First-principles data

crystal & space group & case & method & result \\
\hline
CdI2-type SiS2 & P-3m1 & +1.5% uniaxial strain along [11-20] & HSE06+D3(BJ) & calculated smallest direct gap 2.854 eV; energy relative to the unstrained cell 2.517 meV/atom; uniaxial stress, positive in tension 3.155 GPa \\
Na$_2$LiTaS$_4$ & P$\bar{4}$2m, No. 111 & -2% strain applied along the [100] axis & TPSSh & calculated smallest direct gap 4.156 eV \\
BeCd$_4$S$_5$ & I$\bar{4}$, No. 82 & - & r2SCAN+D4 & calculated smallest direct gap 2.071 eV \\
wurtzite-derived Mg$_2$SbN$_3$ & - & - & hybrid DFT (HSE06) & calculated smallest direct gap 2.698 eV \\
HfPb$_2$GeO$_8$ & Immm, No. 71 & - & DFT (LDA) & calculated smallest direct gap 0.275 eV \\
CuAlSnS4 & I-4 & on the lattice of CuAlSnSe4 & DD-RSH-CAM & calculated smallest direct gap 3.039 eV \\
ordered Cs$_{0.5}$Rb$_{0.5}$LaO$_2$ & P$\bar{6}$m2, No. 187 & - & N12 & calculated smallest direct gap 3.323 eV \\
Hf$_2$NbV$_5$S$_{12}$ & P1, No. 1 & (001) biaxial strain, ε = +1.2% & hybrid DFT (HSE06) & calculated smallest direct gap 1.417 eV; energy relative to the unstrained cell 2.089 meV/atom; mean in-plane stress, positive in tension 1.349 GPa \\
ordered In$_{0.2}$Ga$_{0.2}$Al$_{0.6}$P & Imm2, No. 44 & +1% biaxial (001) strain at constant perpendicular cell length & hybrid DFT (HSE06) & calculated smallest direct gap 2.303 eV \\
ordered Hg$_{0.75}$Zn$_{0.25}$Te & Amm2, No. 38 & at a pressure of 4 GPa & HSE12 & calculated smallest direct gap 0.915 eV \\
BeCd$_4$Se$_5$ & I$\bar{4}$, No. 82 & - & hybrid DFT (HSE06) & calculated smallest direct gap 1.931 eV \\
ordered GaP$_{0.75}$As$_{0.25}$ & P3m1, No. 156 & - & DFT (r2SCAN) & calculated smallest direct gap 1.393 eV \\